LDA run on Sn2In3PtSr3 (space group P-62m, hexagonal), +1% uniaxial strain along [0001], other dimensions held finished: density of states N(E) averaged over approximately EF ± 0.2 eV = 0.404 states/eV per atom
r²SCAN run on TaZr5SiC3 (space group P3m1, trigonal), on the lattice of Ti5TaSiC3 finished: density of states N(E) averaged over approximately EF ± 0.2 eV = 0.436 states/eV per atom
GGA-PBEsol run on Ga6Sr (space group P4/mmm, tetragonal) finished: density of states N(E) averaged over approximately EF ± 0.2 eV = 0.326 states/eV per atom
WC run on Zr2CdC (space group P63/mmc) finished: density of states N(E) averaged over approximately EF ± 0.2 eV = 0.705 states/eV per atom